Calculated properties

With LDA, we obtain for B2SbP (P-4m2) a ΔH_mix relative to BSb (F-43m) and BP (F-43m) of 130.2 meV/atom.